Calculated properties

reaction Ru(C6H6)(chd)* → Ru(chd)* + C6H6* on Ru(10-15), chd: 1,3-cyclohexadiene by r2SCAN+rVV10//rev-vdW-DF2 (remark: the same calculation in rev-vdW-DF2 missed its lab check; no saddle, as the path falls straight to the products) => activation energy along the proposed path, from the adsorbed reactant 0.22 eV, apparent barrier along the proposed path, referenced to the gas-phase reactant -4.47 eV